DFT results

When neutral V_Ge in C1 Ge3 Si4 (#215) (supercell of 32 atoms) is calculated with DFT (PBEsol), the mean outward relaxation of the nearest neighbours around the defect is -0.449 Å and the maximum change in position of a host atom is 0.500 Å.